First-principles data

r2SCAN+rVV10 shifted to the HSE06 gap gives orthorhombic Rb<sub>4</sub>FrBr<sub>5</sub> (Immm, #71) an onset of direct absorption at 1 per μm of 5.38 eV, a calculated onset above band gap of 0.12 eV, an onset of direct absorption at 10 per μm of 6.23 eV, a direct absorption at 589 nm of 0.00 per μm and an efficiency of an ideal solar cell 0.5 μm thick by direct absorption of 0.0 %.
r²SCAN gives tetragonal ordered CaCu<sub>2</sub>As<sub>0.5</sub>P<sub>1.5</sub> (P-4m2, #115) a mean Bader basin volume (Ca) of 13.0 Å³, a mean Bader basin volume (Cu) of 13.3 Å³, a mean Bader basin volume (As) of 19.9 Å³ and a mean Bader basin volume (P) of 20.8 Å³.
r²SCAN predicts that rhombohedral Ti<sub>4</sub>InS<sub>8</sub> (R-3m, #166) has a permittivity at 633 nm (ε1) of 5.7 and a permittivity at 633 nm (ε2) of 11.
HSE gives Tl2ZrW3O12 (C2) a calculated least direct gap of 4.39 eV, a calculated band gap with spin-orbit coupling of 4.28 eV and a calculated least direct gap with spin-orbit coupling of 4.34 eV.